Calculated properties

Within HSE06 on r2SCAN geometries, a Ga atom (bonded to 4 O; 3.90 Å from the defect) at an O vacancy holding one H (charge +1; as H on metal; the missing O was bonded to 1 In and 2 Ga; nearest metals Ga at 1.8 Å, Ga at 1.8 Å, In at 2.2 Å, Zn at 3.4 Å and In at 3.4 Å) in amorphous InGaZnO4 of low density (5.53 g/cm³) (remark: such values missed their lab check; a learned potential made the glass) is found to have a ⁷¹Ga quadrupole coupling constant (C_Q) of 16.9 MHz.